Simulation summary

At the r2SCAN level, the F_O-V_O complex in rutile tin(IV) oxide (q = +1) shows a Sn Bader charge (mean of 2 atoms, 1.6 Å from defect centre) of 2.01 e, an O Bader charge (mean of 3 atoms, 2.6 Å from defect centre) of -1.27 e, a net atomic charge from Bader analysis for one Sn atom 3.5 Å from the center of the defect of 2.59 e, a net atomic charge from Bader analysis for one Sn atom 3.6 Å from the center of the defect of 2.42 e, an O Bader charge (mean of 4 atoms, 3.9 Å from defect centre) of -1.28 e and an O Bader charge (mean of 4 atoms, 4.0 Å from defect centre) of -1.27 e.